Calculations on W (Im3̄m) (isotropic in-plane tensile strain, (111) orientation, out-of-plane lattice spacing optimized) with r²SCAN (remark: past the first instability in r2SCAN) yield a strain along the plane normal under 12% biaxial strain of -5.9 %, a strain along the plane normal under 14% biaxial strain of -6.5 %, a strain along the plane normal under 16% biaxial strain of -7.1 %, a strain along the plane normal under 18% biaxial strain of -7.7 %, a strain along the plane normal under 20% biaxial strain of -8.3 % and a strain along the plane normal under 22% biaxial strain of -8.9 %.
With r²SCAN, we obtain for CSi (P6₃mc) (4H phase, isotropic in-plane tensile strain in (0001), relaxed along the plane normal) a strain along the plane normal under 24% biaxial strain of -2.3 % and a strain along the plane normal under 26% biaxial strain of -2.5 %.
With r²SCAN, we obtain for NTa (P6̄m2) (WC structure, sheared on the (101̄1) plane in the [1̄21̄0] direction, all other stresses zero) an ε⊥ (normal to the slip plane) at shear strain γ = 1.4% of 0.0 %, an ε⊥ (normal to the slip plane) at shear strain γ = 3.5% of 0.1 %, an ε⊥ (normal to the slip plane) at shear strain γ = 7% of 0.4 %, an ε⊥ (normal to the slip plane) at shear strain γ = 10.5% of 0.9 %, an ε⊥ (normal to the slip plane) at shear strain γ = 14% of 1.5 % and an ε⊥ (normal to the slip plane) at shear strain γ = 17.5% of 2.4 %.
Calculations on an ordered alloy with Ga on 1 of 8 In sites in InP (F-43m) (neutral In7GaP8 cell of symmetry F-43m, in shear on (111) along [11-2], other stresses relaxed) with r²SCAN yield an ε⊥ (normal to the slip plane) at shear strain γ = 21% of -0.3 %, an ε⊥ (normal to the slip plane) at shear strain γ = 24.5% of -0.5 %, an ε⊥ (normal to the slip plane) at shear strain γ = 28% of -0.8 %, an ε⊥ (normal to the slip plane) at shear strain γ = 31.5% of -1.1 %, an ε⊥ (normal to the slip plane) at shear strain γ = 35% of -1.5 % and an ε⊥ (normal to the slip plane) at shear strain γ = 38.5% of -1.9 %.
With r²SCAN, we obtain for Mo (Im3̄m) (under (112)[1̄1̄1] shear, all other stress components relaxed) an ε⊥ (normal to the slip plane) at shear strain γ = 19.2% of 0.6 % and an ε⊥ (normal to the slip plane) at shear strain γ = 21% of 0.8 %.
With r²SCAN, we obtain for OZn (P6₃mc) (wurtzite-type, sheared along [0001] on (112̄0) with the remaining stresses relaxed to zero) (remark: past the first instability in r2SCAN) an ε⊥ (normal to the slip plane) at shear strain γ = 28% of -6.2 %, an ε⊥ (normal to the slip plane) at shear strain γ = 29.4% of -7.2 %, an ε⊥ (normal to the slip plane) at shear strain γ = 31.5% of -9.0 % and an ε⊥ (normal to the slip plane) at shear strain γ = 35% of -16.0 %.
Calculations on CoSi₂ (Fm3̄m) (fluorite structure, (001)[110] shear, other stress components relaxed) with r²SCAN (remark: past the first instability in r2SCAN) yield an ε⊥ (normal to the slip plane) at shear strain γ = 14% of -1.4 %.
With r²SCAN, we obtain for Nb (Im3̄m) (under (123)[1̄1̄1] shear, all other stress components relaxed) an ε⊥ (normal to the slip plane) at shear strain γ = 1.4% of -0.7 %.